Ta<sub>3</sub>MoGa<sub>2</sub>C<sub>2</sub> (11-20) surface (P3m1), 6.2 Å thick film | vdW-DF3-opt1 | calculated bandgap energy: 0.00 eV
Ba<sub>2</sub>SrNBi (P2/m), Si substitutional on Bi (Si<sub>Bi</sub>), substitution level 1/6 | DFT-HSE06 | calculated ε(lowest unoccupied) − ε(highest occupied): 0.000 eV
PbGe2Se3 (Cmcm) | optPBE-vdW (remark: doubtful: it includes the strain energy of another functional's geometry) | ΔE<sub>f</sub>: -0.21 eV atom⁻¹
Sc<sub>2</sub>Mn<sub>2</sub>CSi<sub>2</sub> (I4/mmm) | r2SCAN+rVV10 | N(E) within ~0.4 eV of E<sub>F</sub>: 0.755 states/eV per atom | spin polarization near E<sub>F</sub>: 8.02 % | maximum spin magnetic moment on a single atom: 2.024 μ_B
MnFeCo<sub>3</sub>PtNi<sub>2</sub> (P2/m) | AM05+SOC (remark: doubtful: it includes the strain energy of another functional's geometry) | ΔH<sub>mix</sub> relative to Fe<sub>2</sub>Co<sub>3</sub>PtNi<sub>2</sub> (Cmmm) and Mn<sub>2</sub>Co<sub>3</sub>PtNi<sub>2</sub> (Cmmm): 3.487 meV atom⁻¹
La<sub>2</sub>Rh<sub>4</sub>NiAs<sub>3</sub> (C222) | DFT-r2SCAN | N(E) within ~0.4 eV of E<sub>F</sub>: 0.664 states/eV per atom | spin polarization near E<sub>F</sub>: -18.41 % | maximum spin magnetic moment on a single atom: 0.692 μ_B
Ru<sub>6</sub>RhAl<sub>7</sub> (P4/mmm), Mn substitutional on Ru (Mn<sub>Ru</sub>) (site 3 of 3), 16.7% Mn-doped | DFT-PBEsol | N(E) within ~0.4 eV of E<sub>F</sub>: 0.676 states/eV per atom | spin polarization near E<sub>F</sub>: -11.27 % | net μ<sub>spin</sub> per cell: 2.155 μ_B | maximum spin magnetic moment on a single atom: 2.216 μ_B
Ba<sub>2</sub>PdCuP<sub>2</sub> (P-6m2), neutral O interstitial defect (O<sub>i</sub>), simulation box of 24 atoms | DFT-r2SCAN | greatest distance moved by any host atom: 0.120 Å
Mg<sub>6</sub>AuBi<sub>2</sub> (P-62m) | PBEsol+SOC | N(E) within ~0.4 eV of E<sub>F</sub>: 0.265 states/eV per atom
double perovskite Bi<sub>2</sub>MnNiO<sub>6</sub> (P2<sub>1</sub>/c), Sb substitutional on Bi (Sb<sub>Bi</sub>), substitution level 1/8 | r2SCAN+rVV10 | net μ<sub>spin</sub> per cell: 20 μ_B | maximum spin magnetic moment on a single atom: 2.727 μ_B
Ag<sub>3</sub>In<sub>7</sub>Sn<sub>2</sub> (P3m1), neutral H interstitial defect (H<sub>i</sub>), supercell size: 36 atoms, reference: pure elements | DFT-PBEsol (remark: doubtful) | energy of formation: 0.72 eV
GeSi4O10 (Cm), F substituting for O (site 3 of 7), 1 in 20 | DFT-r2SCAN | ΔE<sub>sub</sub>: 3.16 eV
CrFeIr<sub>2</sub> (Pmm2), neutral antisite Ir on the Cr sublattice (Ir<sub>Cr</sub>), simulation box of 32 atoms | DFT-PBEsol (remark: doubtful) | spin polarization near E<sub>F</sub>: -0.01 % | net μ<sub>spin</sub> per cell: 1.584 μ_B | maximum spin magnetic moment on a single atom: 1.637 μ_B
TiSnS<sub>4</sub> (I-4), In substitutional on Ti (In<sub>Ti</sub>), substitution level 1/5 | MACE-MPA-0 (machine-learned potential) | ΔE<sub>sub</sub>: 2.48 eV
Mn3Co5Ni2 (P4/mmm) | PBEsol+SOC (remark: not the ground state) | N(E) within ~0.2 eV of E<sub>F</sub>: 1.382 states/eV per atom | maximum spin magnetic moment on a single atom: 1.659 μ_B | magnitude of the largest atomic orbital magnetic moment: 0.070 μ_B
bcc niobium metal, Ba substitutional (Ba<sub>Nb</sub>), 3.12% Ba-doped | r2SCAN+SOC | N(E) within ~0.4 eV of E<sub>F</sub>: 1.310 states/eV per atom
ZrF4 (P21/c), (001) surface, 11.5 Å film | DFT-r2SCAN | electron affinity χ: 4.98 eV
PtCuAl, (110)-oriented film, ~8 Å thick, outermost Cu replaced by Ag | HISS | calculated bandgap energy: 0.00 eV
BaNiGe2 (R-3m) | DFT-HSE06 | N(E) within ~0.2 eV of E<sub>F</sub>: 0.327 states/eV per atom | average Fermi velocity: 6.566 10⁵ m/s
RbYTlInI<sub>6</sub> (R3) | PET-MAD-S 1.6 (machine-learned potential) | ΔE<sub>f</sub>: -1.39 eV atom⁻¹
tetragonal HfNbO4 (P-42_1m, no. 113), P_O defect (next to 2 Hf and 1 Nb), 1 in 16 | DFT-PBEsol | ΔE<sub>sub</sub>: 6.24 eV
MgLa<sub>2</sub> (Cmcm) | SCAN+rVV10 | N(E) within ~0.2 eV of E<sub>F</sub>: 1.153 states/eV per atom
Ga<sub>2</sub>AlN<sub>2</sub>As (100) surface (Imm2), 6.8 Å thick film | DFT (LDA) | N(E) within ~0.2 eV of E<sub>F</sub>: 0.084 states/eV per atom
Ga3Al2B3P8 (P222), neutral O interstitial, 32-atom cell | vdW-DF2 | calculated width of the largest electronic gap close to E<sub>F</sub>: 1.186 eV | calculated ε(lowest unoccupied) − ε(highest occupied): 1.186 eV
MgAu<sub>2</sub>Ga (10-10) surface (P6<sub>3</sub>/mmc), 7.6 Å thick film | DFT-PBEsol (remark: doubtful) | N(E) within ~0.2 eV of E<sub>F</sub>: 0.349 states/eV per atom
HfTiSi (Pnma) | MACE-MPA-0 (machine-learned potential) | frequency of the lowest Γ-point optical mode (negative values denote imaginary frequencies): 80.89 1/cm
TiNb<sub>5</sub>Co<sub>6</sub> (Immm) | BEEF-vdW | N(E) within ~0.4 eV of E<sub>F</sub>: 0.970 states/eV per atom
RuPt14Pd (P4/mmm), neutral Ru-on-Pt antisite (site 1 of 5), 32-atom cell | DFT-HSE06 | N(E) within ~0.4 eV of E<sub>F</sub>: 1.072 states/eV per atom
Ba<sub>2</sub>SeH<sub>2</sub> (10-11) surface (P-3m1), 6.9 Å thick film | HISS | calculated smallest direct gap: 3.333 eV
Ba<sub>4</sub>SnF<sub>10</sub> (I4/m) | SevenNet-l3i5 (machine-learned potential) | bulk elastic modulus: 59 GPa
TiCoAgAl (P4mm), (110) surface, 16.1 Å film | DFT-PBEsol | calculated bandgap energy: 0.00 eV
InB<sub>4</sub>Sb<sub>5</sub> (100) surface (Imm2), 5.6 Å thick film | DFT-r2SCAN | mean NN distance: 2.159 Å | geometric slab thickness excluding atomic radii: 4.408 Å | minimum interatomic distance: 1.675 Å